Calculated properties

[DFT-r2SCAN] Co at the Σ9 (221)[1-10] symmetric tilt grain boundary in fcc Ir, one solute atom per 0.89 nm² (remark: this method missed its lab check): minimum segregation energy over all sites, relative to a substitutional site in bulk Ir (negative if bound) = -0.11 eV